Calculated properties

With LAK on r2SCAN geometries, we obtain for an O atom (bonded to 2 Ga and 1 Zn; 3.44 Å from the defect) at an O vacancy (charge +2; the missing O was bonded to 3 Ga; nearest metals Ga at 1.6 Å, Ga at 2.3 Å, Ga at 3.0 Å, Ga at 3.2 Å and Ga at 3.3 Å) in amorphous mixed oxide of indium, gallium and zinc in the atomic proportions 1:4:1 (remark: such values missed their lab check; a learned potential made the glass; includes a lasting rearrangement of the glass) a NQCC C_Q for ¹⁷O of 5.69 MHz.
Calculations on an O atom (bonded to 4 In; 2.91 Å from the defect) at an O vacancy (charge 0; the missing O was bonded to 3 In and 1 Ga; nearest metals In at 1.5 Å, In at 2.4 Å, Ga at 2.5 Å, In at 2.6 Å and In at 2.8 Å) in amorphous In-Ga oxide (In:Ga = 3:1) with r²SCAN (remark: such values missed their lab check; a learned potential made the glass; it may ionize in a larger cell; includes a lasting rearrangement of the glass) yield a NQCC C_Q for ¹⁷O of -3.91 MHz and an EFG asymmetry parameter η of 0.83.
With HSE06 on r2SCAN geometries, we obtain for an O atom (bonded to 1 In, 1 Ga and 2 Zn; 3.63 Å from the defect) at an O vacancy (charge 0; the missing O was bonded to 1 In and 3 Zn; nearest metals In at 1.4 Å, Zn at 1.9 Å, Zn at 2.0 Å, Zn at 2.2 Å and Zn at 3.2 Å) in amorphous mixed oxide of indium, gallium and zinc in the atomic proportions 2:1:3 (remark: such values missed their lab check; a learned potential made the glass) a NQCC C_Q for ¹⁷O of -2.34 MHz.
Calculations on an O atom (bonded to 1 In and 3 Ga; to 1 In and 2 Ga without the defect; 3.89 Å from the defect) at an O vacancy (charge +2; the missing O was bonded to 3 Ga; nearest metals Ga at 2.1 Å, Ga at 2.3 Å, Ga at 2.7 Å, Ga at 2.7 Å and Ga at 3.8 Å) in amorphous ternary oxide containing indium and gallium in a mole ratio of 1 to 5 with HSE06 on r2SCAN geometries (remark: such values missed their lab check; a learned potential made the glass) yield a NQCC C_Q for ¹⁷O of -1.97 MHz.
Calculations on an O atom (bonded to 4 In; 3.38 Å from the defect) at interstitial H (charge -1; as a hydroxyl; nearest metals In at 2.5 Å, In at 2.6 Å, In at 2.8 Å, In at 2.8 Å and In at 3.0 Å) in non-crystalline In2O3 with LAK on r2SCAN geometries (remark: such values missed their lab check; a learned potential made the glass; it may ionize in a larger cell; metals trap two of the electrons, and in HSE06 such forms are almost never as stable as charge +1; includes a lasting rearrangement of the glass; the sign means little, as η is near 1) yield a NQCC C_Q for ¹⁷O of 1.47 MHz.
With r2SCAN with semicore states, we obtain for an O atom (bonded to 2 In and 1 Ga at 1.83 to 2.20 Å) in amorphous In-Ga oxide (In:Ga = 2:1) (defect-free, quenched sample 7) (remark: such values missed their lab check; a learned potential made the glass) a NQCC C_Q for ¹⁷O of 4.70 MHz.
Calculations on an O atom (neighbours Ga at 1.94 Å (which has 4 O), Zn at 1.97 Å (4 O), Zn at 2.06 Å (4 O), Zn at 2.13 Å (4 O); 2.93 Å from the defect) at an O vacancy holding one H (charge +1; as H on metal; the missing O was bonded to 1 Ga and 2 Zn; nearest metals Ga at 1.8 Å, Zn at 2.1 Å, Zn at 2.8 Å, Zn at 3.2 Å and Zn at 3.3 Å) in amorphous mixed oxide of indium, gallium and zinc in the atomic proportions 1:1:4 with LAK on r2SCAN geometries (remark: such values missed their lab check; a learned potential made the glass) yield a NQCC C_Q for ¹⁷O of 2.58 MHz and an EFG asymmetry parameter η of 0.46.
With r²SCAN, we obtain for an O atom (bonded to 2 In and 2 Zn; to 2 In and 1 Zn without the defect; 3.90 Å from the defect) at interstitial H (charge -1; as H on metal; nearest metals Zn at 1.6 Å, In at 1.8 Å, Zn at 2.3 Å, Zn at 3.3 Å and In at 3.4 Å) in amorphous ternary oxide containing indium and zinc in a mole ratio of 1 to 2 (remark: such values missed their lab check; a learned potential made the glass; usually not the lowest form at this charge) a NQCC C_Q for ¹⁷O of 3.08 MHz and an EFG asymmetry parameter η of 0.73.
With r2SCAN with semicore states, we obtain for an O atom (bonded to 1 In and 2 Ga at 1.81 to 2.09 Å) in amorphous In-Ga-Zn oxide (In:Ga:Zn = 2:3:1) (defect-free, quenched sample 6) (remark: such values missed their lab check; a learned potential made the glass) a NQCC C_Q for ¹⁷O of 4.48 MHz.
Calculations on an O atom (bonded to 3 In and 1 Ga; to 2 In and 1 Ga without the defect; 2.85 Å from the defect) at interstitial H (charge -1; as a hydroxyl; nearest metals Ga at 2.5 Å, Ga at 2.6 Å, In at 2.6 Å, Ga at 2.8 Å and In at 2.8 Å) in amorphous ternary oxide containing indium and gallium in a mole ratio of 1 to 2 with LAK on r2SCAN geometries (remark: such values missed their lab check; a learned potential made the glass; metals trap two of the electrons, and in HSE06 such forms are almost never as stable as charge +1; includes a lasting rearrangement of the glass) yield a NQCC C_Q for ¹⁷O of 2.71 MHz.
With r²SCAN, we obtain for an O atom (bonded to 3 Ga; 2.26 Å from the defect) at interstitial H (charge -1; as a hydroxyl; nearest metals Ga at 2.2 Å, Zn at 2.5 Å, Ga at 2.5 Å, Ga at 2.7 Å and Ga at 3.1 Å) in amorphous ternary oxide containing gallium and zinc in a mole ratio of 5 to 1 (remark: such values missed their lab check; a learned potential made the glass; metals trap two of the electrons; includes a lasting rearrangement of the glass) a NQCC C_Q for ¹⁷O of 4.79 MHz and an EFG asymmetry parameter η of 0.52.
Calculations on an O atom (bonded to 1 Ga and 3 Zn at 1.86 to 2.16 Å) (the lower in coupling of 2 such) in amorphous ternary oxide containing gallium and zinc in a mole ratio of 1 to 2 (defect-free, quenched sample 4) with r2SCAN with semicore states (remark: such values missed their lab check; a learned potential made the glass) yield a NQCC C_Q for ¹⁷O of -3.49 MHz.
Calculations on an O atom (bonded to 2 In and 1 Zn; 2.96 Å from the defect) at an O vacancy with one H 2.5 Å away (charge -1; as H on metal; the missing O was bonded to 4 In; the metals nearest to the vacant site are In at 1.9 Å, In at 2.0 Å, In at 2.5 Å, In at 2.7 Å and Ga at 3.6 Å) in low-density amorphous InGaZnO4 (5.53 g/cm³) with LAK on r2SCAN geometries (remark: such values missed their lab check; a learned potential made the glass; metals trap two of the electrons, and in HSE06 such forms are almost never as stable as charge +1; includes a lasting rearrangement of the glass) yield a NQCC C_Q for ¹⁷O of 4.61 MHz.
Calculations on an O atom (bonded to 2 In and 1 Ga; 2.75 Å from the defect) at an O vacancy with one H 2.4 Å away (charge -1; as H on metal; the missing O was bonded to 1 In, 1 Ga and 2 Zn; the metals nearest to the vacant site are In at 1.7 Å, In at 1.9 Å, Ga at 2.5 Å, In at 2.5 Å and In at 3.4 Å) in amorphous mixed oxide of indium, gallium and zinc in the atomic proportions 3:2:1 with LAK on r2SCAN geometries (remark: such values missed their lab check; a learned potential made the glass; it may ionize in a larger cell; metals trap two of the electrons, and in HSE06 such forms are almost never as stable as charge +1) yield a NQCC C_Q for ¹⁷O of 3.61 MHz.
Calculations on an O atom (bonded to 1 Ga and 2 Zn; 3.86 Å from the defect) at interstitial H (charge +1; as a hydroxyl; nearest metals Ga at 2.3 Å, Zn at 2.4 Å, Zn at 2.5 Å, Ga at 2.7 Å and Ga at 2.8 Å) in amorphous ternary oxide containing gallium and zinc in a mole ratio of 1 to 1 with HSE06 on r2SCAN geometries (remark: such values missed their lab check; a learned potential made the glass) yield a NQCC C_Q for ¹⁷O of 5.25 MHz.
Calculations on an O atom (bonded to 1 Ga and 2 Zn; 2.77 Å from the defect) at an O vacancy (charge +2; the missing O was bonded to 1 Ga and 2 Zn; nearest metals Zn at 2.3 Å, Zn at 2.4 Å, Ga at 2.5 Å, Zn at 2.9 Å and Ga at 3.0 Å) in amorphous mixed oxide of indium, gallium and zinc in the atomic proportions 1:3:6 with r²SCAN (remark: such values missed their lab check; a learned potential made the glass) yield a NQCC C_Q for ¹⁷O of 5.10 MHz and an EFG asymmetry parameter η of 0.50.
With r²SCAN, we obtain for an O atom (bonded to 3 In and 1 Ga; 3.97 Å from the defect) at an O vacancy (charge +2; the missing O was bonded to 2 In and 1 Ga; nearest metals Ga at 1.3 Å, In at 2.4 Å, In at 2.5 Å, Zn at 2.9 Å and In at 3.3 Å) in amorphous mixed oxide of indium, gallium and zinc in the atomic proportions 10:1:1 (remark: such values missed their lab check; a learned potential made the glass; includes a lasting rearrangement of the glass) a NQCC C_Q for ¹⁷O of 1.92 MHz and an EFG asymmetry parameter η of 0.81.
With HSE06 on r2SCAN geometries, we obtain for an O atom (bonded to 3 Ga; 3.82 Å from the defect) at interstitial H (charge +1; as a hydroxyl; nearest metals Ga at 2.5 Å, Ga at 2.5 Å, Zn at 2.9 Å, In at 3.0 Å and In at 4.0 Å) in amorphous mixed oxide of indium, gallium and zinc in the atomic proportions 1:2:1 (remark: such values missed their lab check; a learned potential made the glass; includes a lasting rearrangement of the glass) a NQCC C_Q for ¹⁷O of 5.93 MHz.
With LAK on r2SCAN geometries, we obtain for an O atom (bonded to 2 Ga and 2 Zn; 2.67 Å from the defect) at interstitial H (charge -1; as H on metal; nearest metals Ga at 1.6 Å, Zn at 1.9 Å, Ga at 3.0 Å, Ga at 3.3 Å and Ga at 3.6 Å) in amorphous ternary oxide containing gallium and zinc in a mole ratio of 2 to 1 (remark: such values missed their lab check; a learned potential made the glass; usually not the lowest form at this charge; includes a lasting rearrangement of the glass) a NQCC C_Q for ¹⁷O of 3.65 MHz.
With HSE06 on r2SCAN geometries, we obtain for an O atom (bonded to 4 In; to 3 In without the defect; 3.97 Å from the defect) at interstitial H (charge +1; as a hydroxyl; nearest metals Zn at 2.3 Å, In at 2.6 Å, In at 2.6 Å, In at 2.6 Å and In at 3.0 Å) in amorphous In-Ga-Zn oxide (In:Ga:Zn = 3:1:1) (remark: such values missed their lab check; a learned potential made the glass; the structure isn't a minimum in HSE06; includes a lasting rearrangement of the glass) a NQCC C_Q for ¹⁷O of 2.69 MHz.
Calculations on an O atom (bonded to 3 In; to 4 In without the defect; 3.67 Å from the defect) at interstitial H (charge -1; as a hydroxyl; nearest metals In at 2.5 Å, In at 2.5 Å, In at 2.6 Å, In at 2.9 Å and In at 2.9 Å) in amorphous ternary oxide containing indium and zinc in a mole ratio of 5 to 1 with r²SCAN (remark: such values missed their lab check; a learned potential made the glass; the structure isn't a minimum in HSE06; it may ionize in a larger cell; metals trap two of the electrons, and in HSE06 such forms are almost never as stable as charge +1; includes a lasting rearrangement of the glass) yield a NQCC C_Q for ¹⁷O of 3.51 MHz and an EFG asymmetry parameter η of 0.18.
With HSE06 on r2SCAN geometries, we obtain for an O atom (bonded to 3 In and 1 Zn; 2.92 Å from the defect) at an O vacancy holding two H (charge +2; as one H on metal and a hydroxyl; the missing O was bonded to 2 In and 2 Zn; nearest metals Zn at 1.9 Å, In at 2.1 Å, Zn at 2.6 Å, In at 3.0 Å and In at 3.6 Å) in amorphous ternary oxide containing indium and zinc in a mole ratio of 1 to 1 (remark: such values missed their lab check; a learned potential made the glass) a NQCC C_Q for ¹⁷O of -3.66 MHz.
With LAK on r2SCAN geometries, we obtain for an O atom (bonded to 1 In and 3 Zn; 3.35 Å from the defect) at interstitial H (charge +1; as a hydroxyl; nearest metals Zn at 2.5 Å, In at 2.6 Å, In at 2.7 Å, Zn at 2.9 Å and In at 3.1 Å) in amorphous mixed oxide of indium, gallium and zinc in the atomic proportions 2:1:2 (remark: such values missed their lab check; a learned potential made the glass) a NQCC C_Q for ¹⁷O of -3.23 MHz.
With HSE06 on r2SCAN geometries, we obtain for an O atom (bonded to 1 In and 3 Zn; 2.69 Å from the defect) at an O vacancy (charge +2; the missing O was bonded to 3 In and 2 Zn; nearest metals In at 2.3 Å, Zn at 2.5 Å, In at 2.5 Å, Zn at 2.5 Å and In at 2.6 Å) in amorphous mixed oxide of indium, gallium and zinc in the atomic proportions 4:1:1 (remark: such values missed their lab check; a learned potential made the glass; includes a lasting rearrangement of the glass) a NQCC C_Q for ¹⁷O of 2.94 MHz.